First-principles data

molybdenum trisulfide in P2₁/m, No. 11 / r²SCAN+rVV10 / net spin moment: 0.00 μB/atom
La₃SSn in Pm-3m, No. 221 / r²SCAN+rVV10 / theoretical band gap Eg: 0.00 eV
LaLiSn in F-43m, No. 216 / DFT (PBE) / volume per atom: 32.5 Å³/atom
C₃CaK₄N₆ in Im-3m, No. 229 / r²SCAN+U ΔSCF, scaled to measurement / lowest Eu²⁺ 4f–5d absorption energy: 2.83 eV / Eu²⁺ 5d–4f emission energy: 2.56 eV
ErFS in P4/nmm, No. 129 / HSE06 hybrid DFT (remark: 4f levels left out) / theoretical minimum vertical gap between the valence and conduction bands: 2.23 eV
Ge₂NiPd in Pmn2₁, No. 31 / r2SCAN meta-GGA / volume per atom: 14.8 Å³/atom
tungsten diarsenide(20-1) slab in C2/m, No. 12 / RPBE / RPBE ΔE_ads(*S): -0.30 eV
Al₄Lu₂NiPd in Amm2, No. 38, no spin / r2SCAN meta-GGA / formation energy from the elements: -0.74 eV per atom